First-principles data

According to r2SCAN meta-GGA, an O atom (bonded to 2 Ga and 1 Zn; 2.84 Å from the defect) at interstitial H (charge -1; as a hydroxyl; nearest metals Ga at 2.6 Å, Zn at 2.6 Å, Ga at 2.7 Å, Zn at 2.7 Å and In at 3.0 Å) in amorphous InGaZnO4 cooled from the melt at 270 K/ps (remark: not checked against measurements; a learned potential made the glass; it may ionize in a larger cell; metals trap two of the electrons, and in HSE06 such forms are almost never as stable as charge +1; includes a lasting rearrangement of the glass; without the cell's charged background, about 0.2 eV higher per unit of positive charge; with the core hole its sign may differ) has an initial-state O 1s binding-energy shift (relative to its element's mean in the defect-free film) of 0.10 eV and an initial-state O 1s binding-energy shift (relative to the same atom without the defect) of -0.64 eV.